{"formula": "In4 S1 Se3", "sg": "R3m", "xc": "DFT (LDA)", "remark": "without LO-TO splitting", "top optical phonon [cm-1]": 268}